Sr3As4 (space group Fdd2), C on As's site, site 16b at 0.09 0.5 0.0 / hybrid DFT (HSE06) / transition level above valence band (+1/0): 0.70 eV / transition level below conduction band (+1/0): 0.44 eV / transition level above valence band (0/-1): 1.03 eV / transition level below conduction band (0/-1): 0.12 eV
Ba₃Si₂As₄ (space group C2/c, no. 15), As-site O, 8f (0.24, 0.43, 0.25) / r2SCAN+rVV10 with HSE06 band edges / transition level above valence band (+1/0): 1.31 eV / transition level below conduction band (+1/0): 0.02 eV
cation-ordered wurtzite Zn₃WN₄, N-on-Zn antisite, 4b site (0.25, 0.33, 0.5) / r2SCAN with HSE06 band edges / transition level above valence band (+3/+1): 0.76 eV / transition level below conduction band (+3/+1): 3.08 eV / transition level above valence band (+1/0): 1.31 eV / transition level below conduction band (+1/0): 2.53 eV / transition level above valence band (0/-1): 1.58 eV / transition level below conduction band (0/-1): 2.26 eV
monoclinic Y2O3 (space group C2/m), interstitial O / r2SCAN with HSE06 band edges (remark: further charges may be stable) / transition level above valence band (+1/0): 0.31 eV / transition level below conduction band (+1/0): 5.30 eV / transition level above valence band (0/-2): 2.41 eV / transition level below conduction band (0/-2): 3.20 eV
Sc₂S₃ (space group Fddd, no. 70), S-site N, Wyckoff position 32h (0.12, 0.37, 0.21) / hybrid DFT (HSE06) / transition level above valence band (+1/-1): 0.36 eV / transition level below conduction band (+1/-1): 1.64 eV
ordered Ga₁.₇₅Al₀.₂₅O₃ (space group P1̄, no. 2), O self-interstitial / r2SCAN with HSE06 band edges (remark: further charges may be stable) / transition level above valence band (+2/+1): 0.67 eV / transition level below conduction band (+2/+1): 3.71 eV / transition level above valence band (+1/0): 1.16 eV / transition level below conduction band (+1/0): 3.22 eV / transition level above valence band (0/-2): 3.20 eV / transition level below conduction band (0/-2): 1.18 eV
corundum (Al₂O₃), complex formed by Al-site La and O-site F / PBE0 / transition level above valence band (+2/+1): 0.87 eV / transition level above valence band (+1/-1): 7.34 eV
m-HfO₂, complex formed by Hf-site Sn and Hf-site Mg / PBE0 / transition level above valence band (0/-2): 1.82 eV / transition level above valence band (-2/-4): 5.18 eV